GGA-PBEsol gives silicon dioxide in Fddd a length of lattice vector a of 4.754 angstrom, a unit-cell parameter b of 9.536 angstrom, a unit-cell edge length c of 14.85 angstrom, a ρ of 2.371 g/cm3 and a mean nearest-neighbour distance of 1.624 angstrom. Measurements on SiO2 (amorphous, fused quartz fiber) find a density of 2.2 g/cm³.

GGA-PBEsol gives PtNiGe in Pm (under uniaxial strain of +1% in the [001] direction) a largest Pt–ligand distance in the first coordination shell of 3.037 angstrom and an average strain perpendicular to the loading direction of -0.433 %.

GGA-PBEsol gives LiMoC2 in R-3m an atomic volume of 10.3 A^3/atom.

HSE03 gives an atomically thin sheet of indium monotelluride an ionization energy of 5.73 eV.

RPBE gives silicon carbide in P6₃mc ((0001)-plane biaxial strain: +1.6%, cell clamped out of plane) a theoretical E_gap of 1.97 eV. When unstrained SiC (6H, P63mc) is measured, the band gap is 3.02 eV.

AM05 predicts that Fe₄MnNi₂ in R-3m (remark: doubtful: it includes the strain energy of another functional's geometry) has a formation enthalpy of 0.16 eV atom⁻¹.

r²SCAN gives rutile platinum(IV) oxide a DOS near EF (about ±0.2 eV) of 0.302 states/eV per atom.

PBE+D4 gives In₆Al₂N₇As in Cm ([001]–[010] shear strain: +2.25%) a DOS near EF (about ±0.4 eV) of 0.059 states/eV per atom.

r²SCAN predicts that GeBi₂Sb₂Te₇ in P3m1 has a theoretical Eg^dir of 0.407 eV.

GGA-PBE predicts that MoFeB in Fmmm has a formation enthalpy of -0.19 eV atom⁻¹.

MACE-MPA-0 (machine-learned potential) predicts that Zr₄Cr₃N₇ in C2/m has a VRH shear modulus G of 106.0 GPa, a Hill Young's modulus EH of 273.8 GPa, a Poisson's ratio νH in the Hill approximation of 0.291, an isotropic aggregate VP of 7.254 km/s, a transverse sound velocity vt of the polycrystalline aggregate of 3.936 km/s and a Debye temperature derived from elastic moduli of 592.8 K.

GFN1-xTB (tight binding) gives Pb3SeTe2 in P-3m1 (at 1 GPa) an atomic volume of 28.3 A^3/atom.

GGA-PBE gives HfTiSi2 in Pmn21 (-2.25% biaxial strain in the (001) plane) a DOS near EF (about ±0.2 eV) of 0.290 states/eV per atom, a strain energy per atom of 17.23 meV per atom and a mean biaxial stress (tension positive) of -7.810 GPa.

PBE+D2 predicts that Si2GeO6 in C222 has a conduction-band effective mass of 0.54 mₑ.

PET-OMAD-S (machine-learned potential) predicts that ScGaO3 in R3c (on the lattice of InGaO3) has a C44 of 62.94 GPa.

GGA-PBEsol gives Pt₂AgIn in P4/mmm a Debye temperature derived from elastic moduli of 266.8 K.